First-principles data

1. CF2 on AlN(0001) with 0.75 F per top Al atom, adsorbed as the whole molecule, 1.00 per square nanometre: ωB97M-V//r2SCAN+rVV10 (remark: not checked against measurements; the slab has an unscreened polarization field; at best metastable, as a reacted form is lower in r2SCAN+rVV10; a bond of the surface opens) binding energy to the surface (negative if bound) -1.54 eV
2. an O vacancy with added H near the interface of Al2O3 on Al0.25Ga0.75N(0001), 0.8 Å into the amorphous Al2O3 from interface 1, the Ga face, (0001), of Al0.25Ga0.75N against Al2O3: TASK (remark: one site in one model; the passivant doesn't stay bonded at the defect; a nearby site is lower; a lower state of another sort isn't counted; the same calculation in HSE06 missed its lab check) thermodynamic charge transition level ε(+3/+1) referenced to the Al0.25Ga0.75N valence band maximum 0.64 eV
3. aqueous reaction H2O + H16Ge10 (SMILES [GeH2]1[GeH]2[GeH2][GeH]3[GeH2][GeH]1[GeH2][GeH]([GeH2]2)[GeH2]3) → H18Ge10O (SMILES [OH][GeH]1[GeH2][GeH]2[GeH2][GeH]([GeH3])[GeH2][GeH]([GeH2]1)[GeH2]2), 1 mol dm⁻³ in pure water, undissociated forms, no explicit solvent: PBE0-D3(BJ)/SMD//B3LYP-D4 (remark: checked against only a few measurements) change in Gibbs energy on reaction at 25 °C 62.0 kJ/mol
4. Re adatom on single-layer 1T-ZrS2: PBEsol (remark: the same calculation in r2SCAN+rVV10 missed its lab check on barriers) surface migration energy by the hopping mechanism, easiest direction 0.773 eV
5. Te-site CH2 substitutional in a freestanding trigonal-prismatic (2H) MoTe2 monolayer: rev-vdW-DF2 (remark: such values missed their lab check) acceptor ionization energy (0/-) 1.25 eV, Ec − ε(0/-) -0.14 eV, CTL (0/-1) w.r.t. vacuum -3.83 eV
6. bcc Nb, pair made of a lattice vacancy and Ti on a lattice site, at the global minimum of its migration energy profile: RPBE (remark: a rival form or path lies close; the same calculation in PBEsol missed its lab check) relaxation volume ΔV_rel -8.6 Å^3
7. GaAlAs2 in the P-4m2 structure with 12.5% Zn occupancy of the Ga sublattice (1.4×10²¹ cm⁻³), ordered-alloy model without spin-orbit coupling, periodic arrangement of neutral dopant atoms, undoped bulk r2SCAN cell dimensions: r2SCAN (remark: the same calculation in HSE06 missed its lab check) theoretical change in the gap between the host-like VBM and CBM on doping 0.041 eV
8. hcp Ru (10-13)[1-210] symmetrical tilt grain boundary containing Sn, Ru-site substitution, solute areal density 2.25 nm⁻²: r2SCAN + Landauer transport (remark: this method missed its lab check on pure metals' clean boundaries; may not be converged) change in specific resistance relative to the clean grain boundary 0.205 fΩ m², RA 0.523 fΩ m², mean electron reflectance 47.9 %, area-normalised Landauer conductance, G/A 0.9159 ×10¹⁵ S/m²